crystal & space group & system & method & remark & work function [eV] \\
\hline
(101) RhAuIn4 surface & P4/mmm & t_film = 14.8 Å & BEEF-vdW & - & 4.3 \\
(001) V2Al3 surface & P4_132 & t_film = 10.0 Å & DFT (LDA) & - & 4.1 \\
(110) trinickel boride surface & I-4 & t_film = 11.8 Å & hybrid DFT (HSE06) & - & 5.0 \\
(110) Zr2AuB2 surface & Cmmm & t_film = 12.2 Å & optB88-vdW & - & 3.8 \\
Pd2AuSn4 & C2/m & (110) surface, 7.5 Å film & SG4 & - & 4.2 \\
(100) CaLa2As2 surface & P4/mbm & t_film = 4.0 Å & DFT (r2SCAN) & - & 3.1 \\
Cs2NbCl4I2 & I4/mmm & (100) surface, 15.4 Å film & hybrid DFT (HSE06) & - & 4.5 \\
V2MnRu3 & P4/mmm & (101) surface, 5.7 Å film & DFT (PBEsol) & not the ground state; doubtful & 4.2 \\
(010) Mg2Ag3In surface & Cmmm & t_film = 6.9 Å & DFT (PBEsol) & - & 4.3 \\
(10-10) PtAl4Si surface & R-3m & t_film = 4.9 Å & optB88-vdW & - & 4.4 \\
YCu3P2 & P-3m1 & (11-20) surface, 7.9 Å film & DFT (LDA) & doubtful & 4.1 \\
BaSr & P-3m1 & (10-10) surface, 7.4 Å film & MS0 & - & 2.4 \\